bare α-Al2O3(0001), surface Al atom (bonded to 5 O; 0.6 Å below the adsorbate-free surface's top heavy atom) beside reacted Ta(NMe2)5 (split into C8H24N4Ta (on Al and O) and C2H6N (on Al)), coverage 0.73 per nm²
functional: r2SCAN ΔSCF on r2SCAN+rVV10 geometries
remark: its lab check passed, but had no case like this; other products may be lower
aluminum 2p3/2 core-electron binding energy shift (ΔCEBE) from the same level in the substrate: -0.52 eV
Al 2p3/2 XPS shift due to initial-state effects, measured from the substrate's own peak: -0.64 eV
final-state relaxation term in BE(Al 2p3/2) − BE(substrate Al 2p3/2): 0.12 eV